Simulation summary

Li2NaF3 [Immm, #71]
functional: GGA-PBEsol
harmonic average of the effective mass of holes over crystal directions: 2.155 m₀
modulus of rigidity (Hill average): 36.09 GPa
VRH-averaged elastic modulus E: 90.31 GPa